Relaxed structures from a DFT study of B on Al's site next to Zr on Al's site in AlN (P63mc)

They can include metastable forms, forms that only their symmetry keeps from distorting, and reference structures, such as a clean host or a free molecule. Many lattices were held, and may come from another functional. Learned potentials proposed many of the starting structures, and made any amorphous part.

A supercell with the defect (34 Al, 1 B, 36 N and 1 Zr atoms, charge +1), relaxed in r2SCAN:
72
Lattice="-7.7678 -2.6908 -4.9789 7.7678 2.6908 -4.9789 4.6607 -8.0725 4.9789" pbc="T T T"
N -1.551 -0.907 -8.062
N 1.555 -0.912 -8.061
Al -0.001 -1.806 -7.469
N 1.565 -4.478 -5.578
N 4.673 -4.477 -5.581
N -3.109 -1.839 -5.569
N -0.006 -1.821 -5.564
N 3.135 -1.811 -5.566
N 4.669 0.92 -5.569
N -1.526 -4.654 -5.496
Al 1.489 -6.25 -4.977
Al 4.643 -6.257 -4.954
Al -3.093 -3.637 -4.973
Al 0.007 -3.63 -4.969
Al 3.116 -3.594 -4.983
Al -1.575 -0.952 -4.971
Al 1.581 -0.962 -4.973
Al 4.684 -0.896 -4.987
Al 6.224 1.789 -4.975
N -1.562 -6.263 -3.288
N -4.655 -6.272 -3.084
N 1.535 -6.263 -3.093
N 7.783 -6.248 -3.081
N -3.108 -3.581 -3.08
N 0.02 -3.584 -3.078
N 3.115 -3.579 -3.079
N 6.235 -3.567 -3.129
N -1.546 -0.89 -3.075
N 1.557 -0.889 -3.079
N 4.686 -0.908 -3.074
N 7.765 -0.906 -3.076
N 4.658 -6.247 -2.977
Al -0.027 -7.159 -2.556
Al 3.057 -7.193 -2.537
Al 6.258 -7.195 -2.546
Al -3.089 -7.126 -2.503
Al -4.652 -4.481 -2.482
Al -1.544 -4.487 -2.549
Al 1.567 -4.479 -2.486
Al 7.728 -4.458 -2.454
Al 4.7 -4.39 -2.508
Al -3.103 -1.789 -2.491
Al 0.005 -1.796 -2.487
Al 3.116 -1.782 -2.495
Al 6.23 -1.822 -2.456
Al 9.325 -1.79 -2.494
Al 4.666 0.883 -2.49
N 6.338 -7.258 -0.638
N -0.034 -7.173 -0.645
N 2.99 -7.242 -0.63
N -1.536 -4.488 -0.64
N 1.609 -4.488 -0.579
N 4.837 -4.211 -0.575
N 0.005 -1.795 -0.59
N 3.097 -1.759 -0.602
N -1.572 -9.856 -0.546
N 10.841 -4.472 -0.549
N 7.586 -4.385 -0.523
Zr 4.686 -6.217 -0.09
Al 0.008 -8.961 -0.009
Al -1.551 -6.264 -0.02
Al 1.487 -6.285 0.003
Al 7.798 -6.242 0.011
Al 0.011 -3.593 -0.007
Al 3.131 -3.509 0.008
B 6.228 -3.506 0.027
Al 1.548 -0.897 0.004
N 1.538 -6.286 1.913
N 7.764 -6.284 1.903
N 4.659 -6.275 1.976
Al 3.076 -7.185 2.532
Al 6.234 -7.188 2.537

A supercell with the defect (34 Al, 1 B, 36 N and 1 Zr atoms, charge +1), relaxed in HSE06:
72
Lattice="-7.7678 -2.6908 -4.9789 7.7678 2.6908 -4.9789 4.6607 -8.0725 4.9789" pbc="T T T"
N -1.551 -0.907 -8.062
N 1.555 -0.911 -8.06
Al -0.001 -1.806 -7.469
N 1.566 -4.478 -5.578
N 4.673 -4.478 -5.583
N -3.109 -1.84 -5.568
N -0.007 -1.822 -5.563
N 3.135 -1.811 -5.565
N 4.668 0.921 -5.568
N -1.526 -4.662 -5.493
Al 4.642 -6.256 -4.954
Al 1.486 -6.25 -4.978
Al -3.091 -3.639 -4.973
Al 0.006 -3.633 -4.969
Al 3.117 -3.594 -4.983
Al -1.575 -0.952 -4.971
Al 1.58 -0.963 -4.973
Al 4.685 -0.895 -4.987
Al 6.224 1.79 -4.975
N -1.561 -6.263 -3.296
N -4.655 -6.271 -3.084
N 1.535 -6.263 -3.093
N 7.783 -6.247 -3.079
N -3.107 -3.581 -3.08
N 0.02 -3.584 -3.077
N 3.117 -3.579 -3.078
N 6.234 -3.567 -3.13
N -1.546 -0.89 -3.075
N 1.557 -0.889 -3.078
N 4.688 -0.908 -3.073
N 7.765 -0.907 -3.076
N 4.658 -6.246 -2.975
Al -0.029 -7.158 -2.559
Al -1.543 -4.488 -2.552
Al 3.057 -7.193 -2.537
Al 6.258 -7.195 -2.546
Al -3.088 -7.126 -2.507
Al -4.652 -4.481 -2.482
Al 1.568 -4.479 -2.486
Al 7.726 -4.457 -2.452
Al 4.702 -4.389 -2.506
Al -3.103 -1.789 -2.491
Al 0.005 -1.797 -2.488
Al 3.117 -1.782 -2.495
Al 6.231 -1.823 -2.455
Al 9.326 -1.789 -2.495
Al 4.666 0.883 -2.49
N 6.332 -7.255 -0.635
N -0.034 -7.173 -0.646
N 2.995 -7.238 -0.627
N -1.536 -4.489 -0.641
N 1.611 -4.488 -0.578
N 4.844 -4.215 -0.569
N 0.005 -1.796 -0.589
N 3.098 -1.759 -0.602
N -1.574 -9.855 -0.546
N 10.84 -4.471 -0.549
N 7.578 -4.381 -0.52
Zr 4.686 -6.217 -0.093
Al 0.007 -8.961 -0.009
Al -1.551 -6.264 -0.021
Al 1.486 -6.285 0.004
Al 7.796 -6.241 0.011
Al 0.011 -3.593 -0.008
Al 3.134 -3.508 0.008
B 6.228 -3.51 0.025
Al 1.548 -0.897 0.004
N 1.537 -6.286 1.914
N 7.764 -6.284 1.903
N 4.659 -6.275 1.967
Al 3.075 -7.185 2.53
Al 6.233 -7.188 2.536

A supercell with the defect (34 Al, 1 B, 36 N and 1 Zr atoms, charge +1), relaxed in PBEsol:
72
Lattice="-7.7678 -2.6908 -4.9789 7.7678 2.6908 -4.9789 4.6607 -8.0725 4.9789" pbc="T T T"
N -1.55 -0.907 -8.061
N 1.555 -0.912 -8.059
Al -0.001 -1.806 -7.469
N 1.566 -4.477 -5.579
N 4.674 -4.478 -5.585
N -3.109 -1.84 -5.567
N -0.007 -1.824 -5.564
N 3.136 -1.81 -5.564
N 4.665 0.923 -5.568
N -1.526 -4.666 -5.491
Al 1.485 -6.251 -4.979
Al 4.641 -6.255 -4.951
Al -3.088 -3.64 -4.975
Al 0.005 -3.633 -4.97
Al 3.118 -3.595 -4.984
Al -1.573 -0.951 -4.971
Al 1.577 -0.963 -4.972
Al 4.686 -0.894 -4.987
Al 6.224 1.79 -4.976
N -1.561 -6.263 -3.302
N -4.655 -6.272 -3.084
N 1.535 -6.263 -3.093
N 7.783 -6.245 -3.078
N -3.107 -3.581 -3.08
N 0.021 -3.584 -3.077
N 3.117 -3.58 -3.078
N 6.235 -3.566 -3.129
N -1.546 -0.89 -3.074
N 1.556 -0.889 -3.078
N 4.689 -0.908 -3.073
N 7.764 -0.907 -3.076
N 4.657 -6.245 -2.975
Al -0.03 -7.157 -2.559
Al -1.544 -4.49 -2.553
Al 3.058 -7.192 -2.537
Al 6.256 -7.194 -2.547
Al -3.085 -7.125 -2.51
Al -4.651 -4.481 -2.481
Al 1.568 -4.48 -2.486
Al 4.702 -4.39 -2.503
Al -3.103 -1.789 -2.491
Al 0.005 -1.797 -2.487
Al 3.117 -1.782 -2.497
Al 6.23 -1.822 -2.452
Al 9.326 -1.789 -2.496
Al 4.666 0.884 -2.49
Al 7.727 -4.457 -2.449
N 6.33 -7.255 -0.635
N -0.034 -7.174 -0.648
N 2.995 -7.238 -0.627
N -1.536 -4.489 -0.643
N 1.612 -4.489 -0.577
N 4.851 -4.212 -0.566
N 0.005 -1.796 -0.589
N 3.099 -1.759 -0.603
N -1.575 -9.855 -0.544
N 10.839 -4.47 -0.548
N 7.572 -4.377 -0.516
Zr 4.685 -6.215 -0.092
Al 0.008 -8.961 -0.01
Al -1.551 -6.264 -0.021
Al 1.487 -6.285 0.005
Al 7.793 -6.237 0.011
Al 0.012 -3.595 -0.008
Al 3.136 -3.512 0.007
B 6.23 -3.513 0.025
Al 1.548 -0.897 0.004
N 1.537 -6.287 1.915
N 7.763 -6.283 1.904
N 4.659 -6.276 1.965
Al 3.077 -7.184 2.529
Al 6.232 -7.188 2.535

A supercell with the defect (34 Al, 1 B, 36 N and 1 Zr atoms, charge +1), relaxed in RPBE:
72
Lattice="-7.7678 -2.6908 -4.9789 7.7678 2.6908 -4.9789 4.6607 -8.0725 4.9789" pbc="T T T"
N -1.55 -0.908 -8.061
N 1.555 -0.913 -8.059
Al -0.001 -1.806 -7.469
N 1.566 -4.477 -5.579
N 4.673 -4.478 -5.582
N -3.11 -1.841 -5.568
N -0.007 -1.822 -5.564
N 3.136 -1.811 -5.564
N 4.667 0.922 -5.568
N -1.525 -4.662 -5.493
Al 1.485 -6.251 -4.98
Al 4.641 -6.255 -4.951
Al -3.088 -3.64 -4.975
Al 0.005 -3.632 -4.97
Al 3.117 -3.595 -4.983
Al -1.574 -0.952 -4.971
Al 1.579 -0.963 -4.973
Al 4.686 -0.894 -4.988
Al 6.225 1.79 -4.976
N -1.562 -6.264 -3.298
N -4.655 -6.272 -3.084
N 1.534 -6.262 -3.093
N 7.784 -6.245 -3.079
N -3.107 -3.58 -3.08
N 0.02 -3.584 -3.077
N 3.115 -3.58 -3.078
N 6.236 -3.566 -3.13
N -1.545 -0.889 -3.074
N 1.556 -0.888 -3.078
N 4.689 -0.908 -3.074
N 7.764 -0.907 -3.076
N 4.657 -6.245 -2.977
Al -0.03 -7.157 -2.559
Al -1.543 -4.49 -2.553
Al 3.057 -7.192 -2.539
Al 6.257 -7.194 -2.549
Al -3.086 -7.125 -2.506
Al -4.651 -4.481 -2.482
Al 1.568 -4.48 -2.486
Al 4.701 -4.39 -2.506
Al -3.103 -1.789 -2.492
Al 0.006 -1.797 -2.488
Al 3.117 -1.782 -2.497
Al 6.231 -1.821 -2.452
Al 9.326 -1.789 -2.496
Al 4.666 0.884 -2.491
Al 7.727 -4.457 -2.45
N 6.334 -7.257 -0.637
N -0.035 -7.174 -0.648
N 2.991 -7.241 -0.629
N -1.535 -4.488 -0.643
N 1.612 -4.489 -0.577
N 4.847 -4.209 -0.57
N 0.006 -1.797 -0.589
N 3.098 -1.758 -0.603
N -1.574 -9.855 -0.542
N 10.839 -4.471 -0.546
N 7.574 -4.38 -0.518
Zr 4.683 -6.216 -0.09
Al 0.008 -8.961 -0.01
Al -1.551 -6.263 -0.021
Al 1.486 -6.285 0.005
Al 7.796 -6.238 0.01
Al 0.013 -3.595 -0.008
Al 3.135 -3.511 0.006
B 6.23 -3.512 0.025
Al 1.548 -0.897 0.004
N 1.537 -6.287 1.915
N 7.763 -6.284 1.904
N 4.659 -6.276 1.974
Al 3.076 -7.185 2.532
Al 6.233 -7.188 2.537
